DFT results

NiPdTaTe₃ in P2₁/m, #11
functional: HSE06+D3(BJ)
theoretical VBM–CBM gap: 0.00 eV

IrLaZn(11-20) slab in P-6m2, #187, 4.3 Å thick film
functional: PBEsol
surface energy σ: 0.97 J/m2